Simulation summary

DFT-LDA gives a Fe1 S4 Ti2(001) slab (C2/m, #12) (10.0 Å film) (remark: doubtful) a surface energy per unit area of 1.91 J m⁻².
CHGNet 0.3.0 (machine-learned potential) predicts that a C49 HfGe2(010) slab (22.1 Å film) has a surface energy per unit area of 0.65 J m⁻².